r²SCAN+rVV10 with HSE06 band edges run on CaAl4O7(100) contacted by Cu3Au(111) (remark: this method failed a lab check: a barrier's change between two metals on one substrate) finished: Φ_Bn = 2.47 eV, Φ_Bp = 3.41 eV
r²SCAN+rVV10 with HSE06 band edges run on monolayer MoSSe (S side down) on PdBi2 (remark: this method failed a lab check: a barrier's change between two contacts, against spectra) finished: Φ_Bn = 0.187 eV, Φ_Bp = 1.76 eV
r²SCAN+rVV10 with HSE06 band edges run on P6/mmm YSi2(11-20) on I4/mmm Sr4As2O(001) (remark: this method failed a lab check: a barrier's change between two metals on one substrate) finished: Φ_Bn = 0.908 eV, Φ_Bp = 0.840 eV
r²SCAN+rVV10 with HSE06 band edges run on rhombohedral GeTe(11-20) contacted by CuTe(001) (remark: this method failed a lab check: a barrier's change between two metals on one substrate) finished: Φ_Bn = 0.760 eV
r²SCAN+rVV10 with HSE06 band edges run on MoO3(100) contacted by Al(110) (remark: this method failed a lab check: a barrier's change between two metals on one substrate) finished: Φ_Bn = 0.158 eV, Φ_Bp = 3.05 eV
r²SCAN+rVV10 with HSE06 band edges run on Pm-3m VRh3(100) on Ima2 Ba2In2O5(100) (remark: this method failed a lab check: a barrier's change between two metals on one substrate) finished: Φ_Bn = 0.703 eV, Φ_Bp = 1.48 eV
r²SCAN+rVV10 with HSE06 band edges run on AgScO2(0001) contacted by Au(111), coincidence cell 2 (remark: this method failed a lab check: a barrier's change between two metals on one substrate) finished: Φ_Bn = 2.95 eV, Φ_Bp = 0.576 eV
r²SCAN+rVV10 with HSE06 band edges run on La3TaO7(001) contacted by LaS(100) (remark: this method failed a lab check: a barrier's change between two metals on one substrate) finished: Φ_Bn = 0.623 eV, Φ_Bp = 4.30 eV
r²SCAN+rVV10 with HSE06 band edges run on monolayer SnS2 supported on As(0001) (remark: this method failed a lab check: a barrier's change between two contacts, against spectra) finished: Φ_Bn = 0.194 eV, Φ_Bp = 2.27 eV
r²SCAN+rVV10 with HSE06 band edges run on InGaP2(100) [zincblende (110)] contacted by MoSi2(110) (remark: this method failed a lab check: a barrier's change between two metals on one substrate) finished: Φ_Bn = 0.896 eV, Φ_Bp = 0.885 eV
r²SCAN+rVV10 with HSE06 band edges run on SiO2(101) [P41212] contacted by Pd2B(101) (remark: this method failed a lab check: a barrier's change between two metals on one substrate) finished: Φ_Bn = 3.46 eV, Φ_Bp = 4.10 eV
r²SCAN+rVV10 with HSE06 band edges run on KYS2(0001) contacted by WC(10-10) (remark: this method failed a lab check: a barrier's change between two metals on one substrate) finished: Φ_Bn = 2.96 eV, Φ_Bp = 0.297 eV
r²SCAN+rVV10 with HSE06 band edges run on BiAlO3(11-20) contacted by Ta(110) (remark: this method failed a lab check: a barrier's change between two metals on one substrate) finished: Φ_Bn = 0.720 eV, Φ_Bp = 2.96 eV
r²SCAN+rVV10 with HSE06 band edges run on SiGe(110) contacted by CoSi2(110) (remark: this method failed a lab check: a barrier's change between two metals on one substrate) finished: Φ_Bn = 0.691 eV, Φ_Bp = 0.317 eV
r²SCAN+rVV10 with HSE06 band edges run on HfSiO4(110) contacted by HfH2(112), coincidence cell 2 (remark: this method failed a lab check: a barrier's change between two metals on one substrate) finished: Φ_Bn = 1.79 eV, Φ_Bp = 5.50 eV
r²SCAN+rVV10 with HSE06 band edges run on Ba2SnO4(001) contacted by FeAl6(100) (remark: this method failed a lab check: a barrier's change between two metals on one substrate) finished: Φ_Bn = 0.207 eV, Φ_Bp = 4.21 eV
r²SCAN+rVV10 with HSE06 band edges run on P4/mmm FePd(101) on P42/n Ag4SiO4(110) (remark: this method failed a lab check: a barrier's change between two metals on one substrate) finished: Φ_Bn = 0.392 eV, Φ_Bp = 1.41 eV
r²SCAN+rVV10 with HSE06 band edges run on ScAlN2(110) [wurtzite (10-10)] contacted by Al(111), coincidence cell 3 (remark: this method failed a lab check: a barrier's change between two metals on one substrate) finished: Φ_Bn = 1.54 eV, Φ_Bp = 2.67 eV
r²SCAN+rVV10 with HSE06 band edges run on Fm-3m NbN(100) on P-4m2 AlGaAs2(112) [zincblende (110)] (remark: this method failed a lab check: a barrier's change between two metals on one substrate) finished: Φ_Bn = 1.10 eV, Φ_Bp = 0.653 eV
r²SCAN with HSE06 band edges run on In on Ge(001) finished: Φ_Bn = 0.749 eV, Φ_Bp = -0.0968 eV [measured: In on Ge: Schottky barrier for electrons 0.64 eV (300 K, n-type)]
r²SCAN with hybrid band edges run on amorphous Ta0.6Al0.4O2.1 on 4H-SiC (remark: a learned potential made the glass; this method failed a lab check: barrier for electrons) finished: CBO (barrier for electrons) = 0.758 eV
r²SCAN+rVV10 with HSE06 band edges run on Pnnm Pd2B(101) on P-3m1 Ba5Ta4O15(0001) (remark: this method failed a lab check: a barrier's change between two metals on one substrate) finished: Φ_Bn = 1.16 eV, Φ_Bp = 3.19 eV
r²SCAN+rVV10 with HSE06 band edges run on cubic GaN(100) contacted by RuAl(100) (remark: this method failed a lab check: a barrier's change between two metals on one substrate) finished: Φ_Bn = 1.17 eV, Φ_Bp = 1.84 eV
r²SCAN+rVV10 with HSE06 band edges run on Nb(110) on Sr-terminated orthorhombic perovskite-type SrZrO3(101) finished: Φ_Bn = 0.823 eV